Calculated properties

NbScSr2O6 in P4/mmm, no. 123 by SevenNet-l3i5 (machine-learned potential) → second-order elastic constant C44 56.82 GPa, Hill-averaged Poisson ratio 0.272, longitudinal wave speed c_L in a polycrystal 7.130 km s⁻¹, v_t (polycrystal) 3.993 km s⁻¹, θ_D^el 551.7 K